clean TiN(100) surface, MoCl5 adsorbed on a full inhibitor layer of butylsilane (bound by SiH3(nBu) → SiC4H11* + ½ H2; 5.6 per nm²), surface cell area 1.78 nm²; r2SCAN+rVV10; smallest separation between an Mo atom of the molecule and an H atom of an inhibitor: 2.99 Å; height of the precursor's Mo relative to the undisturbed layer's topmost non-H atom: 3.2 Å; Bader net charge of the adsorbate: -0.40 e